When LuLiSn$_{2}$ (space group P4/nmm, tetragonal) is calculated with DFT-PBEsol, the density of states N(E) averaged over approximately E$_{F}$ ± 0.2 eV is 0.493 states/eV per atom.
When LuCoNiAs$_{2}$ (space group P4/nmm, tetragonal) is calculated with SOGGA, the density of states N(E) averaged over approximately E$_{F}$ ± 0.2 eV is 0.483 states/eV per atom.
We ran DFT-PBEsol on WCo$_{4}$Rh$_{4}$ (space group Cm, monoclinic) (+1% equibiaxial strain in (100)) and found that its density of states N(E) averaged over approximately E$_{F}$ ± 0.2 eV is 1.338 states/eV per atom, its spin polarisation of the electronic states near the Fermi level is -31.84 %, its maximum site-projected spin moment is 1.423 Bohr magnetons and its average in-plane normal stress (+ tensile, − compressive) is 4.845 GPa.
When Ta$_{3}$Ti$_{3}$In$_{2}$ (space group I4mm, tetragonal) is calculated with AM05, the density of states N(E) averaged over approximately E$_{F}$ ± 0.2 eV is 0.811 states/eV per atom.
When PbGe$_{3}$ (space group I-42d, tetragonal) is calculated with LAK, the density of states N(E) averaged over approximately E$_{F}$ ± 0.2 eV is 0.065 states/eV per atom.
When Y$_{2}$Hg$_{2}$In (space group P4/mbm, tetragonal) (-4.5% equibiaxial strain in (100)) is calculated with DFT-PBEsol, the density of states N(E) averaged over approximately E$_{F}$ ± 0.2 eV is 0.686 states/eV per atom, the total energy per atom referenced to zero strain is 31.33 meV/atom and the average in-plane normal stress (+ tensile, − compressive) is -4.221 GPa.
We ran DFT (r2SCAN) on GeSnC (space group Ima2, orthorhombic) (under 9 GPa) and found that its density of states N(E) averaged over approximately E$_{F}$ ± 0.2 eV is 0.347 states/eV per atom.
When Co$_{3}$GaAl$_{2}$In (space group C2/m, monoclinic) (-4.5% equibiaxial strain in (001)) is calculated with SCAN+rVV10, the density of states N(E) averaged over approximately E$_{F}$ ± 0.2 eV is 0.368 states/eV per atom, the spin polarisation of the electronic states near the Fermi level is 24.07 % and the maximum site-projected spin moment is 0.573 Bohr magnetons.
When NbRuCo4 (space group F-43m) (-0.75% biaxial strain in the (111) plane) is calculated with rSCAN, the density of states N(E) averaged over approximately E$_{F}$ ± 0.2 eV is 0.777 states/eV per atom, the spin polarisation of the electronic states near the Fermi level is -38.94 % and the maximum site-projected spin moment is 1.806 Bohr magnetons.
When PbBiTe$_{3}$ (space group P-31m, trigonal) (at the lattice parameters of GeBiTe$_{3}$) is calculated with rev-vdW-DF2, the density of states N(E) averaged over approximately E$_{F}$ ± 0.2 eV is 0.255 states/eV per atom.
When YAgCd (space group C2/m, monoclinic) (at the lattice parameters of YAgAl) is calculated with hybrid DFT (HSE06), the density of states N(E) averaged over approximately E$_{F}$ ± 0.2 eV is 0.634 states/eV per atom.
We ran DFT (r2SCAN) on Ni2Pd4Ge3 (space group Amm2) (+2% biaxial strain in the (001) plane, other dimensions held) and found that its density of states N(E) averaged over approximately E$_{F}$ ± 0.2 eV is 0.315 states/eV per atom.